Simulation summary

r²SCAN gives the (111) surface of TbCoC2 in Amm2 (ending in C over C and Tb and, on the other side, ending in Co over Tb) a mean surface energy γ of 1.66 J m-2 and a directionally averaged mean tensile surface stress f of 0.1 N/m. r²SCAN gives the Pr₂Zn₆Ge₃ (0001) surface in P-62m, #189 (terminated by Zn₃Ge₃ over Pr₂Zn₃ and, on the other side, terminated by Pr₂Zn₃ over Zn₃Ge₃) a mean surface energy γ of 1.27 J m-2 and a directionally averaged mean tensile surface stress f of 1.6 N/m. r²SCAN predicts that the ordered Ge₀.₁₂₅Si₀.₈₇₅ (110) surface in P-43m, #215 (terminated by 4 Si over GeSi₃ and, on the other side, terminated by GeSi₃ over 4 Si) has a mean surface energy γ of 1.67 J m-2 and a directionally averaged mean tensile surface stress f of 0.1 N/m. r²SCAN predicts that the (10-11) surface of Ba4Al5 in P63/mmc (ending in Ba over 3 Al and, on the other side, ending in Ba over Ba) has a mean surface energy γ of 0.59 J m-2 and a directionally averaged mean tensile surface stress f of 0.8 N/m. r2SCAN+rVV10 gives the Ba₂ErCl₇ (010) surface in P2₁/c, #14 (terminated by Cl over Er and, on the other side, terminated by Ba over Cl and Cl) a mean surface energy γ of 0.48 J m-2, a filled surface-state position with respect to the VB maximum of 0.67 eV and a directionally averaged mean tensile surface stress f of 0.1 N/m. r²SCAN predicts that the NbMnGe (10-10) surface in P-62m, #189 (terminated by NbMnGe over Mn and, on the other side, terminated by Mn over Ge) has a mean surface energy γ of 2.05 J m-2 and a directionally averaged mean tensile surface stress f of 2.2 N/m. r²SCAN gives the ZrRhGa (11-21) surface in P-62m, #189 (terminated by Rh over Ga and, on the other side, terminated by 2 Rh over 2 Zr) a mean surface energy γ of 1.68 J m-2 and a directionally averaged mean tensile surface stress f of 1.7 N/m. r²SCAN predicts that the Ca₂Pt₂ZnAl (110) surface in Ibam, #72 (terminated by Pt over Ca) has a mean surface energy γ of 0.99 J m-2 and a directionally averaged mean tensile surface stress f of 0.8 N/m. r²SCAN predicts that the SrCu₉Sn₄ (101) surface in I4/mcm, #140 (terminated by Sr over Cu and, on the other side, terminated by Cu over Cu and Sn) has a mean surface energy γ of 1.11 J m-2 and a directionally averaged mean tensile surface stress f of 0.6 N/m. r²SCAN gives the Cr₆C₂N (10-10) surface in P-31m, #162 (terminated by Cr₂N over Cr₂C and, on the other side, terminated by Cr₂C over Cr₂C) a mean surface energy γ of 2.51 J m-2 and a directionally averaged mean tensile surface stress f of 0.4 N/m. r²SCAN gives the α-B₂O₃ (10-10) surface (terminated by BO (out of BO₂) over BO, O, O, BO, B, BO₂ and O and, on the other side, terminated by B over O (out of BO₂) and O) a mean surface energy γ of 0.55 J m-2, a filled surface-state position with respect to the VB maximum of 0.27 eV and a directionally averaged mean tensile surface stress f of -2.1 N/m. Experimentally, B2O3 (phase not stated) has a mean surface energy of 0.096 J/m² (solid). r²SCAN gives the ScRuGe (11-20) surface in P-62m, #189 (terminated by 2 Sc over Ru and, on the other side, terminated by Sc over 3 Ge) a mean surface energy γ of 2.28 J m-2 and a directionally averaged mean tensile surface stress f of 2.4 N/m. r2SCAN+rVV10 gives the Cs₂Mo₃As₃ (21-30) surface in P-6m2, #187 (terminated by CsAs (out of CsAs₂) over CsAs (out of CsMoAs), CsMo, Mo (out of MoAs) and As and, on the other side, terminated by As over As (out of MoAs), Mo, Mo (out of CsMoAs), Cs, As (out of CsAs₂) and Mo) a mean surface energy γ of 0.68 J m-2 and a directionally averaged mean tensile surface stress f of 0.1 N/m. r²SCAN predicts that the Sc₄CSb₂ (101) surface in I4/mmm, #139 (terminated by half a plane of Sb over Sc) has a mean surface energy γ of 1.19 J m-2 and a directionally averaged mean tensile surface stress f of 1.1 N/m. r2SCAN+rVV10 gives the ordered W₀.₈₇₅Mo₀.₁₂₅Se₂ (0001) surface in P-6m2, #187 (terminated by 4 Se over 4 W and, on the other side, terminated by 4 Se over W₃Mo) a mean surface energy γ of 0.20 J m-2, a cleavage energy of 24.7 meV Å⁻² and a directionally averaged mean tensile surface stress f of 0.0 N/m. r²SCAN gives the (021) surface of HfZr2N in Cmc21 (ending in Zr over Zr and Zr and, on the other side, ending in Hf over Hf and N) a mean surface energy γ of 2.18 J m-2 and a directionally averaged mean tensile surface stress f of 2.2 N/m. r²SCAN predicts that the Cu₂MnIn (100) surface in Fm-3m, #225 (terminated by 2 Cu over MnIn and, on the other side, terminated by MnIn over 2 Cu) has a mean surface energy γ of 1.51 J m-2 and a directionally averaged mean tensile surface stress f of 2.1 N/m. r²SCAN predicts that the Cu₂InAlSeS₃ (010) surface in P1, #1 (terminated by Se over In and, on the other side, terminated by Cu over S) has a mean surface energy γ of 0.48 J m-2 and a directionally averaged mean tensile surface stress f of 0.1 N/m. r²SCAN gives the (001) surface of CoPd3Cu2 in P4/mmm (ending in Cu over Pd and Cu and, on the other side, ending in Pd over Co) a mean surface energy γ of 1.62 J m-2 and a directionally averaged mean tensile surface stress f of 1.8 N/m. r²SCAN gives the TmMnGe (0001) surface in P-62m, #189 (terminated by Tm₃Ge over Mn₃Ge₂ and, on the other side, terminated by Mn₃Ge₂ over Tm₃Ge) a mean surface energy γ of 1.62 J m-2 and a directionally averaged mean tensile surface stress f of 1.3 N/m. r²SCAN gives the (101) surface of RbK2PdF5 in P4/mbm (ending in F over F, RbPd (out of RbPdF) and F and, on the other side, ending in F (out of RbPdF) over F, K, K and F) a mean surface energy γ of 0.43 J m-2, a filled surface-state position with respect to the VB maximum of 0.90 eV and a directionally averaged mean tensile surface stress f of -0.2 N/m. r²SCAN gives the VCo₂Ni (10-11) surface in R-3m, #166 (terminated by 2 Co over VCo and, on the other side, terminated by 2 Ni over 2 Co) a mean surface energy γ of 2.77 J m-2 and a directionally averaged mean tensile surface stress f of 1.6 N/m. r2SCAN+rVV10 predicts that the (10-10) surface of Ge3Te2Se in P3m1 (ending in GeSe over GeTe and, on the other side, ending in GeTe over GeTe) has a mean surface energy γ of 0.52 J m-2 and a directionally averaged mean tensile surface stress f of 0.8 N/m. r2SCAN+U gives the (001) surface of Fe10O11 in P-1 (ending in O over Fe, O and Fe and, on the other side, ending in O over Fe, O, Fe, O, Fe and O) a mean surface energy γ of 0.94 J m-2, a depth of empty surface states below the conduction band minimum of 0.33 eV and a directionally averaged mean tensile surface stress f of 0.8 N/m. r²SCAN predicts that the (321) surface of Cd4Al6O12Te in I-43m (ending in O over half a plane of O, Al (out of CdAl2Te) and Cd and, on the other side, ending in CdAlTe (out of CdAl2Te) over half a plane of O and Al2O3) has a mean surface energy γ of 1.35 J m-2 and a directionally averaged mean tensile surface stress f of -0.1 N/m. r²SCAN gives the SrCo₂Sn₈ (110) surface in Cccm, #66 (terminated by Sr over 2 Sn and, on the other side, terminated by 4 Sn over Sr) a mean surface energy γ of 0.53 J m-2 and a directionally averaged mean tensile surface stress f of 1.0 N/m. r²SCAN predicts that the Y₅Ge₆ (001) surface in Cmmm, #65 (terminated by Y₂Ge₄ over Y₃Ge₂ and, on the other side, terminated by Y₃Ge₂ over Y₂Ge₄) has a mean surface energy γ of 1.51 J m-2 and a directionally averaged mean tensile surface stress f of 1.3 N/m. r²SCAN predicts that the NdCuGe₂ (010) surface in Cmcm, #63 (terminated by Cu over 2 Ge and, on the other side, terminated by Nd over Ge) has a mean surface energy γ of 1.42 J m-2 and a directionally averaged mean tensile surface stress f of 0.9 N/m. r²SCAN gives the (331) surface of NbN in Fm-3m (ending in Nb over N and, on the other side, ending in N over Nb) a mean surface energy γ of 2.07 J m-2 and a directionally averaged mean tensile surface stress f of 0.5 N/m. r²SCAN gives the Sc₂Si₉B₃₆C (001) surface in Cm, #8 (terminated by B over SiB₂ and, on the other side, terminated by 2 Sc over SiB) a mean surface energy γ of 2.56 J m-2 and a directionally averaged mean tensile surface stress f of 1.3 N/m. r²SCAN gives the Be₂SnSiAs₄ (110) surface in I-4, #82 (terminated by As over BeSi and, on the other side, terminated by BeSnAs₂ over As) a mean surface energy γ of 0.89 J m-2, a depth of empty surface states below the conduction band minimum of 0.52 eV and a directionally averaged mean tensile surface stress f of 0.6 N/m. r2SCAN+rVV10 predicts that the Tb₅Sb₃ (0001) surface in P6₃/mcm, #193 (terminated by Tb₃Sb₃ over 2 Tb and, on the other side, terminated by 2 Tb over Tb₃Sb₃) has a mean surface energy γ of 1.13 J m-2 and a directionally averaged mean tensile surface stress f of 1.1 N/m.